wurtzite ZnO [P63mc], Cu on Zn's site next to a vacancy of O, charge 0, spin 1/2, about Cs symmetry, nucleus: Zn with 4 O at 1.96 to 2.00 Å, 3.22 Å from the atom with the most spin, mean of 2 alike by r2SCAN on HSE06 geometries (remark: this charge is never the stable one) => CQ(⁶⁷Zn) -5.15 MHz, net spin within the atom's Voronoi cell 0.004 electrons